YSc3Al4N8 (space group Cm), neutral Sc vacancy (site 2 of 3), 64-atom cell, from the pure elements by PET-MAD-S 1.6 (machine-learned potential) -> formation energy 8.4 eV
ordered Zr<sub>0.25</sub>Ti<sub>1.75</sub>C (space group Pm), neutral missing C atom (VC) (site 3 of 3), 36-atom cell, from the pure elements by PET-MAD-S 1.6 (machine-learned potential) -> formation energy 3.3 eV
C16 CuAl<sub>2</sub>, neutral missing Cu atom (VCu), 24-atom cell, Al-rich by AM05 (remark: doubtful: it includes the strain energy of another functional's geometry) -> formation energy 0.8 eV
Sn<sub>3</sub>TiS<sub>6</sub>Se<sub>2</sub> (space group R-3m), neutral interstitial Li atom (Li<sub>i</sub>), 24-atom cell, from the pure elements by LDA (remark: doubtful: it includes the strain energy of another functional's geometry) -> formation energy -2.7 eV
PbCdK<sub>2</sub>O<sub>4</sub> (space group P2/m), neutral interstitial H atom (H<sub>i</sub>), 32-atom cell, from the pure elements by PBEsol -> formation energy -0.2 eV
Ga<sub>4</sub>In<sub>4</sub>Mg (space group I4/mmm), neutral antisite In on the Ga sublattice (InGa), 27-atom cell, from the pure elements by r²SCAN+SOC (remark: doubtful: it includes the strain energy of another functional's geometry) -> formation energy -0.2 eV
Ni<sub>3</sub>Ge (space group P6<sub>3</sub>/mmc), neutral missing Ni atom (VNi), 24-atom cell, Ni-rich by HSE06 (remark: doubtful: it includes the strain energy of another functional's geometry) -> formation energy 0.9 eV
TaNbC2 (space group P-1), neutral Nb vacancy (site 1 of 2), 32-atom cell, from the pure elements by PBEsol -> formation energy 4.8 eV
Al<sub>3</sub>ZnCa<sub>3</sub>Ge<sub>2</sub> (space group P-62m), neutral missing Ca atom (VCa), 27-atom cell, from the pure elements by WC (remark: doubtful: it includes the strain energy of another functional's geometry) -> formation energy 2.7 eV
Mo<sub>2</sub>W<sub>2</sub>Ta<sub>3</sub>P<sub>7</sub> (space group P3m1), neutral missing P atom (VP) (site 1 of 7), 42-atom cell, from the pure elements by r²SCAN+SOC -> formation energy 3.4 eV
La<sub>3</sub>MgBa<sub>3</sub>Se<sub>8</sub> (space group R-3m), neutral missing Se atom (VSe) (5-fold site), 30-atom cell, from the pure elements by r2SCAN -> formation energy 5.0 eV
Al<sub>3</sub>RhLa<sub>3</sub>Ge<sub>2</sub> (space group P31m), neutral missing La atom (VLa), 27-atom cell, from the pure elements by SevenNet-l3i5 (machine-learned potential) -> formation energy 2.8 eV